DFT results

[ωB97X-D3(BJ)] gaseous ZnH(hmds), name: (bis(trimethylsilyl)amido)hydridozinc: distance from central Zn to ligand H = 1.525 Å, internuclear separation R(Zn–N) = 1.829 Å, angle H-Zn-N = 180 degrees
[PBE0-D3(BJ)] gaseous ZnHCl: r(Zn-H) between the central atom and the ligand = 1.502 Å, r(Zn-Cl) between the central atom and the ligand = 2.084 Å, IAO net atomic charge on the central zinc atom = 1.16 e, QTAIM charge on the central Zn = 0.89 e
[PBE0-D3(BJ)] gaseous ZnH2: r(Zn-H) between the central atom and the ligand = 1.527 Å, IAO net atomic charge on the central zinc atom = 1.02 e, QTAIM charge on the central Zn = 0.73 e
[ωB97X-D3(BJ)] gaseous ZnH(NHtBu), name: (tert-butylamido)hydridozinc: distance from central Zn to ligand H = 1.525 Å, internuclear separation R(Zn–N) = 1.814 Å, angle H-Zn-N = 179 degrees
[ωB97X-D3(BJ)] gaseous ZnHEt⁺, doublet, cation of: ethylhydridozinc: distance from central Zn to ligand H = 1.526 Å, distance from central Zn to ligand C = 2.163 Å, angle C-Zn-H = 179 degrees
[PBE0-D3(BJ)] gaseous [ZnHF]2: r(Zn-H) between the central atom and the ligand = 1.506 Å, r(Zn-F) between the central atom and the ligand = 1.935 Å, IAO net atomic charge on the central zinc atom = 1.26 e, QTAIM charge on the central Zn = 1.06 e, M···M distance (M = central atom) = 2.962 Å